First-principles data

Crystal, System, Functional, Remark, Thermochemical onset at 0 K [eV]
the gas-phase dissociative electron attachment e⁻ + AlCl(OMe) → Al(OMe) + Cl⁻, -, CCSD(T)//ωB97X-D3(BJ), not checked against measurements, -0.59
gas-phase dissociative ionization e⁻ + PHMe → PH⁺ + CH3 + 2 e⁻, -, ωB97M-V//ωB97X-D3(BJ), not checked against measurements, 12.88
the gas-phase dissociative ionization e⁻ + (CF3)2CHOH → CF3CHOH⁺ + CF3 + 2 e⁻, parent molecule: hexafluoroisopropanol, PBE0-D3(BJ)//ωB97X-D3(BJ), -, 11.86
F⁺ fragment ion production via e⁻ + ZrF3(NH2) → ZrF2(NH2) + F⁺ + 2e⁻ in the gas phase, -, PBE0-D3(BJ)//ωB97X-D3(BJ), not checked against measurements, 23.95